Calculated properties

hybrid DFT (HSE06) run on PdSe0.75S0.25 (space group P42/m), random alloy finished: computed direct band gap = 0.80 eV
DFT (r2SCAN) run on (110) rock-salt SeY surface, SeY termination above SeY finished: Y surface-atom displacement along the outward normal, referenced to the slab center = -0.23 Å, Se surface-atom displacement along the outward normal, referenced to the slab center = 0.12 Å